{"formula": "bare Pt(111)", "case": "surface Pt atom (bonded to 9 Pt, and to Cl of the adsorbate; level with the adsorbate-free surface's top heavy atom; one of 3 alike) beside reacted HCl (split into Cl (on Pt) and H (on Pt)), coverage 0.94 per nm²", "xc": "RPBE ΔSCF on r²SCAN+rVV10 geometries", "remark": "other products may be lower", "core-level Pt 4f7/2 binding energy (from the Fermi level, calibrated to one measured line) [eV]": 70.95, "core-level Pt 4f7/2 binding-energy shift (relative to the substrate's own line) [eV]": -0.12}